crystal	space group	system	functional	remark	surface energy [J/m²]	expt.
ordered Zr<sub>0.5</sub>Ti<sub>0.5</sub>N	P4/mmm, #123	(110) face, film thickness 8.8 Å	DFT (LDA)	doubtful: it includes the strain energy of another functional's geometry	1.70	-
B2 AgCd	-	(110) face, film thickness 4.7 Å	r2SCAN+D3(BJ)	doubtful: it includes the strain energy of another functional's geometry	1.01	-
cadmium monosulfide (CdS)	P6<sub>3</sub>/mmc, #194	(11-20) face, film thickness 11.5 Å	DFT-PBE	-	0.26	-
diplatinum silicide (Pt<sub>2</sub>Si)	P-62m, #189	(10-10) face, film thickness 11.2 Å	PET-OMAD-S (machine-learned potential)	-	1.74	-
AgCsF<sub>3</sub>	I4/mcm, #140	(100) face, film thickness 6.3 Å	WC	doubtful: it includes the strain energy of another functional's geometry	0.32	-
CrS2	I-42d	(110) surface, 5.4 Å film	DFT (LDA)	doubtful: it includes the strain energy of another functional's geometry	0.22	-
GaN<sub>3</sub>Sc<sub>2</sub>	Immm, #71	(010) face, film thickness 8.9 Å	revTPSS	doubtful: it includes the strain energy of another functional's geometry	1.06	-
Cd2ZnS2Se	Imm2	(010) surface, 8.3 Å film	PET-OMat-S (machine-learned potential)	-	0.32	-
Ti2NbCN2	Immm	(001) surface, 9.1 Å film	SevenNet-0 (machine-learned potential)	-	2.40	-
CsCl-type AgLi	-	(110) face, film thickness 17.6 Å	PET-OMat-S (machine-learned potential)	-	0.59	-
As<sub>2</sub>GaIn<sub>2</sub>Sb	Imm2, #44	(010) face, film thickness 13.1 Å	SevenNet-0 (machine-learned potential)	-	0.46	-
cubic strontium difluoride	-	(311) face, film thickness 10.6 Å	DFT (r2SCAN)	-	1.00	SrF2 (fluorite, Fm-3m): surface energy = 0.26 J/m² (controlled cleavage)
AuCuSn<sub>2</sub>	Pnnm, #58	(100) face, film thickness 10.5 Å	DFT-PBEsol	-	1.13	-
monoclinic hafnium(IV) oxide	P2<sub>1</sub>/c, #14	(001) face, film thickness 5.3 Å	DFT (r2SCAN)	doubtful: it includes the strain energy of another functional's geometry	1.48	-
ordered Ga<sub>0.25</sub>Al<sub>0.75</sub>N	Cm, #8	(010) face, film thickness 6.3 Å	DFT-PBEsol	-	2.26	-
In2AlSb3	P3m1	(11-20) surface, 6.8 Å film	DFT-PBEsol	-	0.50	-
vanadium metal (V)	Im-3m, #229	(311) face, film thickness 4.1 Å	DFT-PBEsol	doubtful: it includes the strain energy of another functional's geometry	3.10	V (bcc, Im-3m): mean surface energy = 2.5 J/m²
AlGaNP	P3m1, #156	(11-20) face, film thickness 5.2 Å	PET-MAD-S 1.6 (machine-learned potential)	-	0.74	-
ordered Sn<sub>0.5</sub>Ge<sub>0.5</sub>O<sub>2</sub>	P2<sub>1</sub>/c, #14	(001) face, film thickness 9.8 Å	PBE+D3(BJ)	doubtful: it includes the strain energy of another functional's geometry	1.59	-
MnFe2CoNi2	P2/m	(001) surface, 12.2 Å film	PET-OMat-S (machine-learned potential)	-	1.90	-
4H-gold	P6<sub>3</sub>/mmc, #194	(0001) face, film thickness 11.9 Å	DFT-PBE	-	0.70	Au (Fm-3m): mean surface energy = 1.41 J/m² (at melting point, in vacuum, zero creep)
Pt2Al3	P-3m1	(10-10) surface, 7.3 Å film	PET-MAD-S 1.6 (machine-learned potential)	-	2.04	-
LaMn2Si2	I4/mmm	(101) surface, 11.1 Å film	DFT-PBE	doubtful: it includes the strain energy of another functional's geometry	1.77	-
Ru<sub>2</sub>TaTi	P4/mmm, #123	(110) face, film thickness 6.5 Å	PET-OMat-S (machine-learned potential)	-	2.29	-
CGeSi<sub>2</sub>	P3m1, #156	(11-20) face, film thickness 3.4 Å	DFT-PBEsol	-	0.49	-
galena (PbS)	Fm-3m	(001) surface, 11.8 Å film	DFT (LDA)	doubtful: it includes the strain energy of another functional's geometry	0.30	-
KAlF4	I-4m2	(100) surface, 18.3 Å film	DFT-PBE	-	0.16	-
PbSe<sub>2</sub>Ta	P-6m2, #187	(11-20) face, film thickness 5.1 Å	DFT-PBEsol	-	0.97	-
InNi<sub>2</sub>Zr<sub>2</sub>	P4/mbm, #127	(100) face, film thickness 3.6 Å	DFT-PBEsol	-	2.06	-
B27 titanium monosilicide	-	(100) face, film thickness 12.9 Å	DFT-PBEsol	-	2.62	-
AlB<sub>2</sub>Fe<sub>2</sub>	Cmmm, #65	(100) face, film thickness 8.7 Å	DFT-PBEsol	-	3.27	-
NiAl4	I4/m	(110) surface, 4.3 Å film	DFT-PBEsol	-	1.31	-